HgSe (mercury selenide) in P4_2/mnm, Ag incorporated on the Hg sublattice, 1 out of 16
functional: MS1
calculated energy gap between occupied and unoccupied states: 0.000 eV

InGaSSe(100) slab in P2/m, d_slab = 18.9 Å
functional: HISS
calculated band gap Eg: 0.00 eV

YScAl2N4 in R3m, (11-20) surface, 4.7 Å film
functional: vdW-DF3-opt1
ionisation energy: 3.99 eV

MgZrNi2 in Fm-3m
functional: SevenNet-0 (machine-learned potential)
average volume per atom: 15.3 Å^3/atom

AuAg2SiSe4 in I-42m, (100) surface, 8.7 Å film
functional: HSE06
work function Φ: 6.25 eV

CaTiNbIr2 in I-4m2, neutral Nb vacancy, 25-atom cell
functional: HISS
density of states N(E) averaged over approximately EF ± 0.4 eV: 0.534 states/eV per atom

Al4P2BiAs in I-4
functional: MS-PBEl
hole eff. mass (directional harmonic avg.): 0.281 m0
ΔH_mix relative to Al2PBi (I-42d) and Al2PAs (I-42d): 24.58 meV per atom

Hf5Zr2N2 in C2/m
functional: PET-OMat-S (machine-learned potential)
bulk modulus: 130 GPa

HfTiN2 in I4_1/amd, neutral Ti vacancy, calculated in a cell of 32 atoms
functional: revTPSS
density of states N(E) averaged over approximately EF ± 0.4 eV: 0.349 states/eV per atom

NaBa4CuC2O10 in I-42m, neutral O vacancy (site 1 of 3), 36-atom supercell, elemental reference states
functional: MACE-MPA-0 (machine-learned potential)
E_form: 4.51 eV

MgZnIn2Si2N6 in P1
functional: PBEsol
average volume per atom: 11.9 Å^3/atom

LaRhP in I41md, (110) surface, 7.2 Å film
functional: PBEsol
density of states N(E) averaged over approximately EF ± 0.2 eV: 0.477 states/eV per atom